1. Mn3Pt (Pm-3m): PET-OMat-S (machine-learned potential) (remark: not the ground state) Hill-averaged shear modulus GH 86.16 GPa, polycrystalline Young's modulus (Hill) 227.1 GPa, elastic constant C11 281.7 GPa, elastic constant C12 170.4 GPa, elastic constant C44 115.5 GPa, isotropic Poisson ratio (VRH) 0.318
2. Ba2TiTaO6 (P4/mmm): PET-OMat-S (machine-learned potential) Hill-averaged shear modulus GH 96.56 GPa, polycrystalline Young's modulus (Hill) 240.6 GPa, elastic constant C11 309.8 GPa, elastic constant C12 95.96 GPa, elastic constant C13 89.73 GPa, elastic constant C33 257.0 GPa
3. ordered AlP0.5As0.5 (R3m): GFN1-xTB (tight binding) Hill-averaged shear modulus GH 32.63 GPa, polycrystalline Young's modulus (Hill) 84.45 GPa, elastic constant C11 120.0 GPa, elastic constant C12 46.64 GPa, elastic constant C13 38.24 GPa, elastic constant C33 128.7 GPa
4. InGaAlSb3 (P3m1): PET-MAD-S 1.6+D3(BJ) (machine-learned potential) Hill-averaged shear modulus GH 24.38 GPa, polycrystalline Young's modulus (Hill) 62.55 GPa, elastic constant C11 84.05 GPa, elastic constant C12 31.26 GPa, elastic constant C13 26.95 GPa, elastic constant C33 94.37 GPa